Crystal & Space group & System & Theory & Average DOS within approximately ±0.2 eV of the Fermi level [states/eV per atom] \\
\hline
cubic Nb3Sn & Pm-3n & on the lattice of Nb3Ge & DFT-PBE & 1.334 \\